crystal  space group  system  theory  remark  A$_{iso}$(¹⁷⁷Hf) [MHz]  axial hyperfine constant b of hafnium-177 with A∥ = a + 2b [MHz]
monoclinic hafnium dioxide  P2$_1$/c  tungsten substituting for hafnium (WHf), charge -1, spin 3/2, about C1 symmetry, nucleus: Hf with 7 O at 2.04 to 2.24 Å, 3.15 Å from the atom with the most spin  PBEsol on HSE06 geometries  hardly checked against measurements for such a metal; the isotropic part lacks core polarization  9.61  0.24